Simulation summary

Compound; Symmetry; System; Functional; Remark; Result
product complex of the gas-phase protolysis MnCp2 + HBr → MnCpBr + CpH; -; sextet; ωB97X-D3(BJ); -; "H–C distance (bond formed in the reaction) 1.11 Å; Mayer bond order for the hydrogen–carbon bond established in the course of the reaction 0.91"
SiH₂I₂ on clean Pd(111); -; coverage 0.95 per nm², reacted: split into SiH (on Pd), H (on Pd) and 2 × I (on Pd), 1 Si-H and 2 I-Si bonds opened; rev-vdW-DF2; the same calculation in r2SCAN+rVV10 missed its lab check; adsorption energy with surface reaction, referenced to the gas-phase molecule (exothermic negative) -4.91 eV
the reaction Si3H8* → SiH3SiH2* + SiH3* on Co/Si-terminated CoSi(100) precovered with 1.9 (EtCp) per nm²; -; 1.56 nm² cell; RPBE//rev-vdW-DF2; "not checked against measurements; it may split as it lands"; reaction energy with each species adsorbed separately -0.78 eV
ligand dissociation Ti(CH₃C(CH₃)O)* → Ti* + CH₃C(CH₃)O* on the mixed Si/Ti-terminated (0001) face of Ti₅Si₃; -; -; rev-vdW-DF2; this method missed its lab check; activation energy from the adsorbed reactant 0.53 eV
SiI₂CH₃(ads) → SiICH₃(ads) + I(ads) on HfSi(210) (Si termination, b < c < a setting); -; -; RPBE//rev-vdW-DF2; -; activation energy from the adsorbed reactant 0.05 eV
V_O near the SiO₂/Si₀.₇₅Ge₀.₂₅(001) interface, Si₀.₇₅Ge₀.₂₅ strained to Si; -; 5.7 Å into the amorphous SiO2 from interface 1, total charge 0, reaction: Si-Si + HCl → Si-Cl + H-Si; HSE06 hybrid DFT; "one path at one site in one model; an end point may not be fully relaxed; may include a change elsewhere in the stack; more than one step, with one saddle converged; not checked against measurements"; energy of the transition state with respect to the neutral site plus free HCl 1.71 eV
gaseous Ru(CH2CHCH2)2(NH2)2; -; -; ωB97X-D3(BJ); -; μ_tot 1.68 D
clean bixbyite Y₂O₃(111); -; reaction YCl3(CO)* + 3 H* (on O) → Y vacancy holding 3 H + YCl3(CO)(g) at a top Y atom (originally bonded to 5 O), 1.94 nm² surface cell; HSE06-D3(BJ)//r2SCAN+rVV10; "not checked against measurements; a state may be metastable"; energy change on desorption of the etch product 7.01 eV
a-In–Ga–Zn–O with cation ratio In:Ga:Zn = 10:1:1; -; "In atom (bonded to 6 O; 3.71 Å from the defect) at an O vacancy holding two H (charge 0; as two H on metals; the missing O was bonded to 2 In and 1 Ga; nearest metals In at 1.8 Å, In at 2.1 Å, Ga at 2.9 Å, In at 3.2 Å and In at 3.5 Å)"; LAK on r2SCAN geometries; "such values missed their lab check, which had only other elements; a learned potential made the glass"; nuclear quadrupole interaction constant C_Q(¹¹⁵In) -250 MHz
interstitial O near the a-Al₂O₃/a-InGaZnO₄ interface; -; 6.0 Å into amorphous InGaZnO₄ from interface 2, bonded to 2 O at charge +2 and to 1 Ga + 3 In + 1 Zn at charge -2; HSE06 hybrid DFT; "one site in one model; a metastable level; the glass itself may hold the carrier; the defect moves or rebonds away from this site; this method missed its lab check"; "E(0/-1) − EV, with EV of amorphous InGaZnO₄ 2.28 eV; separation between the amorphous InGaZnO₄ conduction-band edge and the 0/-1 trap level, EC − Et 0.34 eV; E(0/-1) − EV, with EV of amorphous Al₂O₃ 2.21 eV; separation between the amorphous Al₂O₃ conduction-band edge and the 0/-1 trap level, EC − Et 3.22 eV"
Ga interface diffusion at the Rh(111) ∥ α-quartz SiO₂(0001) CSL interface (O-terminated); -; near-coincidence 13:4 cell, rotated through 13.9°, SiO₂ layer under -1.5% and -1.5% in-plane strain; DFT (PBEsol); "the same calculation in r2SCAN missed its lab check; an idealized interface"; "sum of migration energy along [1̄01] and any defect formation energy 2.00 eV; sum of migration energy along [12̄1] and any defect formation energy 2.00 eV; minimum activation energy over directions, referenced to bulk diffusion -1.71 eV; Qgb − Qv + E_seg (minimum over directions, E_seg < 0 for segregation) -2.54 eV"
MgZn7Se8; F-43m; C on Se's site, an ordered alloy, on the 16e site with 3 Zn + 1 Mg neighbours at a mean 2.47 Å; r2SCAN with HSE06 band edges; "a charge may not be stable; the host's gap may be too narrow"; "charge-state transition level (2+/+) referenced to the VBM 0.17 eV; charge-state transition level (2+/+) under the CBM 2.33 eV"
silicon carbide; F4̄3m; substitutional Al on the Si site at the Si core of a Lomer dislocation, Burgers vector 1/2⟨110⟩, line along ⟨110⟩, glide plane (001), core structure: 5/7 ring, one defect per 12.3 Å of line; dielectric-dependent r2SCAN hybrid on r2SCAN geometries; "the same calculation in r2SCAN missed its lab check in Si; the crystal between the cell's cores is strongly sheared"; Eb to the dislocation (q = -1, Eb > 0 attractive) 0.72 eV
zinc-blende gallium arsenide; F4̄3m; Ir_Ga defect, charge state q = 0; r2SCAN + T-matrix; "not checked against measurements; rough, as its electronic state depends on the k-points; rough, as its distortion may be an artifact of one k-point"; lowest resonance frequency in phonon scattering from the phase shifts, including broad resonances 0.91 THz
CH₂ on CH₂CHCH₂/Ir(111) at a precoverage of 2.9 CH₂CHCH₂/nm²; -; surface cell area 1.03 nm²; rev-vdW-DF2; "this method missed its lab check on clean surfaces; an adsorbed state may be short-lived"; change in adsorption energy relative to the clean surface (positive = weaker binding) 0.04 eV
N dangling bond (backed by three Ga) with added OH near the interface of Al2O3 on GaN(0001); -; d = 1.3 Å into GaN, interface 2: N-polar GaN(0001̄)/Al₂O₃; r2SCAN meta-GGA; "one site in one model; the site was built around H, so may be tight; a lower structure may be missing; its depth differs with its charge; not checked against measurements"; "E_bind (>0 = bound) relative to free OH•, charge 0 before and after 2.13 eV; binding energy relative to the gas-phase OH radical (positive when bound), Fermi energy at the VBM of GaN 2.13 eV; OH binding energy vs. the free radical, positive when bound, EF at GaN mid-gap 1.77 eV; OH removal energy to a free OH radical with EF at the GaN conduction-band minimum 0.59 eV"
rhombohedral lanthanum aluminate; R3̄c; Ti_Al defect; G0W0 from r2SCAN + r2SCAN relaxation energies; "less sure for a partly filled d or f shell; r2SCAN misplaces the host's 4f levels; the host's gap may be too narrow; not converged with the cell's size; not checked against measurements"; charge-state transition level (+/0) referenced to the VBM 4.37 eV
one O2 molecule on free-standing graphene with a divacancy whose 4 rim atoms are replaced by N; -; at the transition state for passing through; HSE06-D3(BJ) on r2SCAN+rVV10 geometries; "the gas bonds to the opening on its way, and may stay there; the molecule splits and forms again on the way; the molecule can also react with the sheet"; total magnetic moment μ_tot (spin contribution) 2 μ_B
amorphous Ga-Zn-O with Ga:Zn = 2:1; -; "Ga atom (bonded to 4 O; 3.60 Å from the defect) at an O vacancy holding two H (charge 0; as two H on metals; the missing O was bonded to 3 Ga; nearest metals Ga at 1.8 Å, Ga at 2.1 Å, Ga at 2.2 Å, Zn at 3.4 Å and Ga at 3.5 Å)"; HSE06 on r2SCAN geometries; "such values missed their lab check; a learned potential made the glass"; ⁷¹Ga QCC (C_Q) 21.3 MHz
hydroxylated m-HfO₂(1̄11) slab with 2.3 singly coordinated and 2.3 bridge-bonded OH groups per nm² of surface; -; "N atom (in C16H41HfN4; bonded to H, 2 C and Hf) of reacted Hf(NEt2)4 (turned into C16H41HfN4 (with H from the slab, on O)), adsorbed at an areal density of 0.57/nm²"; HSE06 ΔSCF on r2SCAN+rVV10 geometries; "not checked against measurements; other products may be lower"; N 1s CLS referenced to N bonded to 2 C and Hf in free Hf(NEt2)4 molecule 1.77 eV
interstitial H near the a-ZrO₂/a-Al₂O₃ interface; -; 1.4 Å from interface 2 in a-Al₂O₃, bonded to 1 O for q = +1 and to 1 Zr for q = -1; TASK; "one site in one model; a metastable level in HSE06; includes a wider rearrangement of the stack; the H stays a proton, with its electrons on the stack's own atoms; its depth differs with its charge; the same calculation in HSE06 missed its lab check"; E(+1/0) − EV, with EV of amorphous ZrO₂ 4.28 eV
the reaction TaI2* → TaI* + I* on Al-terminated Al3Ta(110) precovered with 9.3 C per nm²; -; 1.4 nm² cell; optB88-vdW//rev-vdW-DF2; "the same calculation in rev-vdW-DF2 missed its lab check on clean surfaces' barriers; the layer has a lower arrangement that the search missed; the surface itself rearranges; counts from the reactant's rearranged layer; the top may be too high, as its layer is in a higher form than the reactant's; the search may have missed a lower arrangement of the layer; may include a further rebuilding of the surface"; change in transition-state energy from the clean surface, with both energies relative to the gas -1.80 eV
wurtzite aluminum nitride; P6₃mc; Ga_Al–B_Al pair, charge +1, spin 1/2, about C1 symmetry, nucleus: Al with 4 N at 1.87 to 1.90 Å, 1.9 Å from the atom with the most spin; HSE06 hybrid DFT; -; "e²qQ/h of ²⁷Al 5.60 MHz; quadrupole asymmetry parameter 0.02; net spin within the atom's Voronoi cell 0.002 electrons; s contribution to the site's PAW-sphere spin magnetisation -0.003 electrons; site-projected net spin of p character (PAW sphere) -0.004 electrons; integrated d spin density inside the atomic PAW sphere 0.004 electrons"
amorphous In-Ga-O with In:Ga = 1:1; -; "12 non-hydroxyl O atoms (those within 4 Å of the defect) at interstitial H (charge -1; as a hydroxyl; nearest metals Ga at 2.3 Å, Ga at 2.6 Å, In at 2.6 Å, In at 2.9 Å and Ga at 3.1 Å)"; r2SCAN meta-GGA; "not checked against measurements; a learned potential made the glass; metals trap two of the electrons, and in HSE06 such forms are almost never as stable as charge +1; includes a lasting rearrangement of the glass; without the cell's charged background, about 0.2 eV higher per unit of positive charge"; site-averaged initial-state O 1s CLBE shift relative to the same sites without the defect 0.04 eV
Si dangling bond backed by two Si and one Ge near the SiO₂/Si₀.₅Ge₀.₅(001) interface, with the Si₀.₅Ge₀.₅ strained to Si; -; 0.8 Å into the Si0.5Ge0.5 from interface 2, total charge 0, reaction: Si-H + HF → Si-F + H2; r2SCAN+rVV10; "one path at one site in one model; the reactants have a lower arrangement; not checked against measurements"; "activation energy of the forward reaction 1.40 eV; reaction energy -0.34 eV"
metathesis reaction TiH₂Cl₂ + AlH₃ → TiH₃Cl + AlH₂Cl in the gas phase; -; -; collision-limit rate theory on PW6B95-D3(BJ)//ωB97X-D3(BJ); "not checked against measurements; no saddle was found, and the real rate may be far lower; the pair may be trapped as a complex"; "upper bound on log10 k_HPL at 100 °C (k in cm³/molecule/s) -15.4; upper bound on log10 k_HPL at 200 °C (k in cm³/molecule/s) -14.0; upper bound on log10 k_HPL at 300 °C (k in cm³/molecule/s) -13.0; upper bound on log10 k_HPL at 400 °C (k in cm³/molecule/s) -12.4"
a-In–Ga–Zn–O with cation ratio In:Ga:Zn = 1:3:6; -; "Zn atom (bonded to 4 O; 3.02 Å from the defect) at an O vacancy holding two H (charge 0; as two H on metals; the missing O was bonded to 2 Ga and 1 Zn; nearest metals Ga at 1.8 Å, Ga at 1.9 Å, Zn at 2.5 Å, Ga at 2.6 Å and Zn at 3.2 Å)"; r2SCAN meta-GGA; "such values missed their lab check; a learned potential made the glass"; "⁶⁷Zn NQCC (C_Q) -26.6 MHz; η (EFG) 0.88"
a-In–Ga–Zn–O with cation ratio In:Ga:Zn = 3:1:1; -; "O atom (bonded to 2 In and 1 Zn; 3.47 Å from the defect) at an O vacancy with one H 3.6 Å away (charge -1; as H on metal; the missing O was bonded to 2 In and 1 Zn; the metals nearest to the vacant site are In at 1.6 Å, In at 2.1 Å, In at 2.2 Å, Zn at 2.6 Å and Zn at 3.1 Å)"; r2SCAN meta-GGA; "such values missed their lab check; a learned potential made the glass; it may ionize in a larger cell; metals trap two of the electrons, and in HSE06 such forms are almost never as stable as charge +1; the sign means little, as η is near 1"; "C_Q(¹⁷O) 3.58 MHz; η (EFG) 0.92"
beta-ZrF₄ (100); -; ligand transfer F* + SiCl3(CH3) → Cl* + SiFCl2(CH3), which hands Cl to a top Zr atom (originally bonded to 6 F), 1.54 nm² surface cell; HSE06-D3(BJ)//r2SCAN+rVV10; r2SCAN+rVV10 missed its lab check on barriers; "activation energy Ea, referenced to the adsorbed state 0.88 eV; energy of the transition state relative to the isolated reactants 0.20 eV; activation energy of the reverse reaction, measured from the adsorbed products 0.93 eV; overall barrier including desorption (largest rise from any state to a later one) 0.88 eV"
layered hexagonal (held flat) AlN with Mg on 25% of the cation sites and Ta on 12.5% of the cation sites; -; clamped to the wurtzite phase's (0001) plane at -3% biaxial strain, one quasi-random Al30Mg12Ta6N48 cell; r2SCAN+rVV10; not checked against measurements; "lattice constant a 3.121 Å; unit-cell edge c 4.657 Å"
amorphous In₂O₃ (a-In₂O₃); -; "O atom (bonded to 3 In; 3.80 Å from the defect) at an O vacancy (charge +2; the missing O was bonded to 4 In; nearest metals In at 2.2 Å, In at 2.6 Å, In at 2.7 Å, In at 2.8 Å and In at 3.6 Å)"; HSE06 on r2SCAN geometries; "such values missed their lab check; a learned potential made the glass; includes a lasting rearrangement of the glass; the sign means little, as η is near 1"; C_Q(¹⁷O) 4.41 MHz
amorphous Ga₂O₃ (a-Ga₂O₃); -; "O atom (bonded to 3 Ga; 2.80 Å from the defect) at interstitial H (charge -1; as a hydroxyl; nearest metals Ga at 2.4 Å, Ga at 2.4 Å, Ga at 2.5 Å, Ga at 3.0 Å and Ga at 3.2 Å)"; LAK on r2SCAN geometries; "such values missed their lab check; a learned potential made the glass; metals trap two of the electrons"; C_Q(¹⁷O) 5.19 MHz